PBE gives anti-Ruddlesden-Popper Sr<sub>4</sub>Sb<sub>2</sub>O an elastic constant C33 of 72.33 GPa, an elastic constant C44 of 23.88 GPa, a Poisson's ratio (Hill average) of 0.226, a longitudinal speed of sound in a polycrystal of 4.102 km/s, a transverse speed of sound in a polycrystal of 2.439 km/s and an elastic Debye temperature of 255.6 K.
LDA predicts that CsTlPtCl<sub>3</sub>Br<sub>3</sub> (R3m) has an elastic constant C33 of 43.82 GPa and an elastic constant C44 of 10.22 GPa.
PBE gives ordered Sn<sub>0.25</sub>Si<sub>0.75</sub> (P-4m2) an elastic constant C33 of 119.4 GPa, an elastic constant C44 of 59.90 GPa, a Poisson's ratio (Hill average) of 0.220, a Vickers hardness (empirical estimate) of 7.361 GPa, a longitudinal speed of sound in a polycrystal of 6.255 km/s and a transverse speed of sound in a polycrystal of 3.747 km/s.
rev-vdW-DF2 gives 2H-WTe<sub>2</sub> an elastic constant C33 of 47.71 GPa, an elastic constant C44 of 20.68 GPa and a Poisson's ratio (Hill average) of 0.183.
LDA predicts that Sn<sub>2</sub>GeSe<sub>6</sub> (P-31m) has an elastic constant C33 of 31.26 GPa, an elastic constant C44 of 9.52 GPa and a Poisson's ratio (Hill average) of 0.273.
PBE gives LaSi2TaO8 (I-4m2) an elastic constant C33 of 429.1 GPa, an elastic constant C44 of 54.62 GPa, a Poisson's ratio (Hill average) of 0.330, a longitudinal speed of sound in a polycrystal of 6.825 km/s, a transverse speed of sound in a polycrystal of 3.436 km/s and an elastic Debye temperature of 499.9 K.
PBEsol gives ordered Sc<sub>0.5</sub>In<sub>0.5</sub>N (P4/mmm) an elastic constant C33 of 310.6 GPa and an elastic constant C44 of 129.1 GPa.
PBEsol predicts that ordered CuIn<sub>0.5</sub>Ga<sub>0.5</sub>O<sub>2</sub> (P-3m1) has an elastic constant C33 of 413.7 GPa and an elastic constant C44 of 22.59 GPa.
PBEsol gives CaHfO2S (P4/mmm) an elastic constant C33 of 199.8 GPa, an elastic constant C44 of 36.77 GPa, a Poisson's ratio (Hill average) of 0.269, a longitudinal speed of sound in a polycrystal of 6.319 km/s, a transverse speed of sound in a polycrystal of 3.554 km/s and an elastic Debye temperature of 459.7 K.
PBEsol predicts that BaSrHfTiO6 (P42/mmc) has an elastic constant C33 of 340.2 GPa and an elastic constant C44 of 100.5 GPa.
r2SCAN predicts that ordered Ga<sub>0.75</sub>Al<sub>0.25</sub>P (P-4m2) has an elastic constant C33 of 140.6 GPa, an elastic constant C44 of 70.99 GPa, a Poisson's ratio (Hill average) of 0.238, a Vickers hardness (empirical estimate) of 8.476 GPa, a longitudinal speed of sound in a polycrystal of 6.667 km/s and a transverse speed of sound in a polycrystal of 3.908 km/s.
PBEsol gives bismuth ruthenium oxide (BiRuO<sub>3</sub>) (R3c) an elastic constant C33 of 217.9 GPa, an elastic constant C44 of 87.68 GPa, a Poisson's ratio (Hill average) of 0.349, a longitudinal speed of sound in a polycrystal of 5.179 km/s, a transverse speed of sound in a polycrystal of 2.491 km/s and an elastic Debye temperature of 366.4 K.
PBE predicts that AlBN<sub>2</sub> (P3m1) has an elastic constant C33 of 621.3 GPa and an elastic constant C44 of 121.1 GPa.
r2SCAN gives SrAlGeH (P3m1) an elastic constant C33 of 71.70 GPa, an elastic constant C44 of 41.95 GPa, a Poisson's ratio (Hill average) of 0.181, a longitudinal speed of sound in a polycrystal of 5.271 km/s, a transverse speed of sound in a polycrystal of 3.288 km/s and an elastic Debye temperature of 401.3 K.
PBE gives rubidium titanium fluoride (Rb<sub>2</sub>TiF<sub>6</sub>) (P-3m1) an elastic constant C33 of 30.68 GPa, an elastic constant C44 of 6.11 GPa, a Poisson's ratio (Hill average) of 0.315, a longitudinal speed of sound in a polycrystal of 3.062 km/s, a transverse speed of sound in a polycrystal of 1.592 km/s and an elastic Debye temperature of 204.9 K.
r2SCAN gives cadmium sulfide (CdS) (P6<sub>3</sub>mc) an elastic constant C33 of 94.07 GPa, an elastic constant C44 of 14.70 GPa, a Poisson's ratio (Hill average) of 0.371, a longitudinal speed of sound in a polycrystal of 4.195 km/s, a transverse speed of sound in a polycrystal of 1.897 km/s and an elastic Debye temperature of 216.7 K. As measured, CdS (hexagonal, P63mc) has a Poisson's ratio of 0.38 (293 K, polycrystal average from single-crystal data). As measured, CdS (hexagonal, point group 6mm, P63mc) has a longitudinal speed of sound of 4500 m/s (single crystal, extensional mode). As measured, CdS (wurtzite, P63mc) has a transverse speed of sound of 1.84 km/s and a Debye temperature of 215 K (calorimetric, low-temperature limit).